{"compound": "GaBiS₄", "space_group": "Cmmm, orthorhombic", "method": "AM05", "density of states within about 0.2 eV of the Fermi level [states/eV per atom]": 0.694}
{"compound": "Au₃Sn", "space_group": "I4/mmm, tetragonal", "method": "HSE06", "density of states within about 0.2 eV of the Fermi level [states/eV per atom]": 0.201, "mean Fermi velocity [10⁵ m/s]": 11.46}